Q: What does transition-state theory on r²SCAN+rVV10 give for the reaction O-H* + Ru(acac)2(CO)2 → O-Ru(acac)(CO)2* + Hacac (Ru(acac)2(CO)2 = bis(acetylacetonato)dicarbonylruthenium) at a full inhibitor layer of bis(dimethylamino)dimethylsilane (bound by SiMe2(NMe2)2 + H* → SiC4H12N* + C2H7N; 2.1 per nm²), less one molecule per cell, on OH-terminated amorphous SiO2 (4.1 OH nm⁻²) (1.45 nm² cell, gas at 10 Pa) (remark: not checked against measurements; one patch of a glass that a learned potential made; the reference layer relaxed to a lower form; the slab has a lower form; with estimated vibrations)?
A: The Arrhenius activation energy referenced to the adsorbed state at 250 °C is 1.78 eV, the log10 of the first-order pre-exponential factor for reaction of the adsorbed species in s⁻¹ at 250 °C is 11.7, the log10 of the rate constant from the adsorbed state in s⁻¹ at 250 °C is -5.5, the log10 of the back-reaction rate constant in s⁻¹ at 250 °C is 6.9, the k_B T² d ln k_des/dT for the gaseous product at 250 °C is 0.81 eV and the log10(ν_des / s⁻¹) of the gaseous product at 250 °C is 18.9.